Computed values

We ran DFT-HSE06 on a (110) slab of Pd$_{2}$AgSb (≈9-Å-thick layer, indices in the ordered crystal's lattice basis) and found that its calculated band gap is 0.00 eV.
When a Fe$_{6}$CoPt$_{2}$Ni(110) slab (space group P4mm) (slab thickness = 5.8 Å) is calculated with DFT-PBEsol, the net magnetic moment is 2.03 μB/atom.
We ran DFT-HSE06 on N substituting for O (site 1 of 8) in HfNb2TiO8 (space group Pm) (1 in 16) (remark: doubtful) and found that its density of states within about 0.4 eV of the Fermi level is 0.119 states/eV per atom.
When a nanosheet of GaSF (space group Pnnm) (4-layer-thick film) is calculated with DFT-r2SCAN, the electron affinity is 4.86 eV.
We ran DFT-HSE06 on the (001) surface of KCuS (space group Pnma) (12.4 Å film) and found that its surface energy is 0.36 J/m2.
When BaMnRuP$_{2}$ (space group I$\bar{4}$m2) is calculated with DFT-r2SCAN, the net magnetic moment is 0.41 μB/atom.
When IrPd$_{2}$Ge$_{4}$ (space group P$\bar{1}$) is calculated with DFT-r2SCAN, the density of states within about 0.4 eV of the Fermi level is 0.327 states/eV per atom.
We ran TASK on Ca$_{2}$Ni$_{2}$GaC (space group Immm) and found that its calculated band gap is 0.00 eV.